| formula | space group | system | theory | remark | result | measured |
|---|---|---|---|---|---|---|
| Sc3SiSe2 | No. 71 | - | r2SCAN | - | lattice parameter a 3.859 Å; lattice constant b 5.446 Å; length of lattice vector c 11.71 Å; mass per unit volume 4.332 g/cc; average distance from each atom to its closest neighbor 2.691 Å; average distance d_avg from Se to the 6 nearest atoms 2.768 Å | - |
| HfWS2Te2 | No. 156 | - | rVV10 | - | lattice parameter a 3.553 Å; length of lattice vector c 13.34 Å; mass per unit volume 7.763 g/cc; average distance from each atom to its closest neighbor 2.626 Å | - |
| InAlPAs | No. 160 | (0001)-plane biaxial strain: +0.5% | r2SCAN | - | lattice parameter a 4.116 Å; length of lattice vector c 19.97 Å; mass per unit volume 4.212 g/cc; average distance from each atom to its closest neighbor 2.437 Å; shortest In nearest-neighbour distance 2.539 Å; distance from indium to the furthest atom in its first coordination sphere 2.642 Å | - |
| quartz-type GeO2 | - | - | r2SCAN | - | lattice parameter a 4.988 Å; length of lattice vector c 5.675 Å; mass per unit volume 4.262 g/cc; average distance from each atom to its closest neighbor 1.742 Å; shortest O nearest-neighbour distance 1.742 Å; distance from oxygen to the furthest atom in its first coordination sphere 1.749 Å | a = 4.987, c = 5.652 Å (α-quartz type, 299 K), density 4.228 g/cm³ (hexagonal, α-quartz type) |
| SnGe | P-6m2 | - | r2SCAN | - | lattice parameter a 4.315 Å; length of lattice vector c 7.137 Å; mass per unit volume 5.522 g/cc; average distance from each atom to its closest neighbor 2.565 Å; shortest Sn nearest-neighbour distance 2.650 Å; distance from tin to the furthest atom in its first coordination sphere 2.848 Å | - |
| CuNb2S5O | P1 | +1.5% uniaxial strain along [010] | r2SCAN | - | lattice parameter a 4.944 Å; lattice constant b 6.128 Å; length of lattice vector c 7.464 Å; mass per unit volume 3.659 g/cc; average distance from each atom to its closest neighbor 2.166 Å; distance from oxygen to the furthest atom in its first coordination sphere 2.036 Å | - |
| RbK4CuO2S | No. 123 | - | HSE06 | - | lattice parameter a 5.218 Å; length of lattice vector c 9.070 Å; mass per unit volume 2.484 g/cc; average distance from each atom to its closest neighbor 2.465 Å | - |
| fcc Y | No. 225 | - | PBEsol | - | lattice parameter a 4.973 Å; mass per unit volume 4.801 g/cc; average distance from each atom to its closest neighbor 3.517 Å; average distance d_avg from Y to the 12 nearest atoms 3.517 Å | Y (hcp, P63/mmc): density 4.47 g/cm³ (298 K) |
| Ca2Ag | No. 140 | - | r2SCAN | doubtful: the k-mesh, or the interpolation on it, may be too coarse | lattice parameter a 7.526 Å; length of lattice vector c 6.569 Å | - |
| NaNCO | R3m | at 5 GPa | r2SCAN | - | lattice parameter a 3.344 Å; length of lattice vector c 15.02 Å; mass per unit volume 2.227 g/cc; average distance from each atom to its closest neighbor 1.477 Å; shortest O nearest-neighbour distance 1.222 Å; distance from oxygen to the furthest atom in its first coordination sphere 1.222 Å | NaNCO (F5_1 type, R3m) at ambient pressure: density 1.937 g/cm³; NaNCO (R3m) at ambient pressure: a = 3.576, c = 15.1 Å |
| Ag2AlAsS4 | No. 1 | - | PBEsol | - | lattice parameter a 5.024 Å; lattice constant b 5.965 Å; length of lattice vector c 6.431 Å; mass per unit volume 4.427 g/cc; average distance from each atom to its closest neighbor 2.324 Å; average distance d_avg from Ag to the 4 nearest atoms 2.523 Å | - |
| NiSiP2 | No. 115 | - | r2SCAN | - | lattice parameter a 3.482 Å; length of lattice vector c 5.508 Å; mass per unit volume 3.698 g/cc; average distance from each atom to its closest neighbor 2.205 Å | - |
| TiSnPtSe6 | No. 149 | under 3 GPa | r2SCAN+rVV10 | - | lattice parameter a 6.341 Å; length of lattice vector c 5.755 Å; mass per unit volume 6.923 g/cc; average distance from each atom to its closest neighbor 2.540 Å; shortest Sn nearest-neighbour distance 2.669 Å; distance from tin to the furthest atom in its first coordination sphere 2.669 Å | - |
| NbWAl | No. 74 | - | r2SCAN | - | lattice parameter a 5.171 Å; lattice constant b 5.170 Å; length of lattice vector c 7.423 Å; mass per unit volume 10.17 g/cc; average distance from each atom to its closest neighbor 2.733 Å; average distance d_avg from W to the 6 nearest atoms 2.598 Å | - |
| LiAgGa2S4 | No. 121 | (001)-plane biaxial strain: +1.2% | HSE06 | - | lattice parameter a 5.346 Å; length of lattice vector c 11.74 Å; mass per unit volume 3.786 g/cc; average distance from each atom to its closest neighbor 2.353 Å; shortest Ag nearest-neighbour distance 2.543 Å; distance from silver to the furthest atom in its first coordination sphere 2.543 Å | - |
| orthorhombic FeSe2 | - | under 4 GPa | r2SCAN | - | lattice parameter a 4.734 Å; lattice constant b 5.706 Å; length of lattice vector c 3.546 Å; mass per unit volume 7.412 g/cc; average distance from each atom to its closest neighbor 2.336 Å; shortest Fe nearest-neighbour distance 2.336 Å | FeSe2 (Pnnm) at ambient pressure: density 7.134 g/cm³ (300 K); FeSe2 (oP6, Pnnm): a = 4.8 Å (on the paper's own axes) |